Calculated properties

K4PbU3O12 (Im-3m) | r2SCAN shifted to the HSE06 gap + SOC | RI (long-wavelength limit) 2.04 | electronic dielectric constant 4.17 | refractive index at 589 nm 2.11 | Vd 19 | photon energy hν at the 1 per micron onset of direct absorption 3.53 eV | calculated energy difference ΔE (absorption onset minus band gap) 0.44 eV
Fe2CoB2 (P4/mbm) | DFT (r2SCAN) | electric field gradient Vzz at Fe 1.00 ×10²¹ V/m² | EFG asymmetry parameter η at the Fe site 0.16 | electric field gradient Vzz at Co 6.28 ×10²¹ V/m² | EFG asymmetry parameter η at the Co site 0.00 | magnitude of the Co quadrupole coupling constant 63.7 MHz | Co NQR frequency ν_NQR (highest line) 13.7 MHz
K3GeO3(NH2) (P-1, triclinic) | DFT (r2SCAN) | average volume per atom 14.8 Å³ per atom
TaNb5 (Cmmm) | DFT (r2SCAN) | calculated band gap in the presence of spin-orbit coupling 0.00 eV